DFT results

According to r2SCAN+rVV10, an unsupported 6-cation-layer ZrO2 (001) slab cleaved from the tetragonal P42/nmc phase (planes indexed using lattice constants 3.6, 3.6, 5.2 Å, after adsorption of 2 HF on each face of the 26 Å² cell) (remark: not checked against measurements; it may have no barrier to the lower form; only metastable) has a tensile (+) or compressive (−) surface stress along the cell's 5.08 Å axis of -2.08 N/m, a tension-positive surface stress at right angles to the cell's 5.08 Å side of -2.07 N/m and an absolute shear surface stress along the 5.08 Å lattice vector of 0.05 N/m.